Simulation summary

At the DFT-LDA level, Mg2Rh2Al in P4/mbm shows an electronic density of states near the Fermi level (within about 0.2 eV) of 0.268 states/eV per atom. At the r²SCAN+SOC level, a Sc$_3$Au$_2$CuZn$_3$(10$\bar{1}$0) slab in P$\bar{6}$2m, hexagonal (12.2 Å film) shows an electronic density of states near the Fermi level (within about 0.2 eV) of 0.701 states/eV per atom.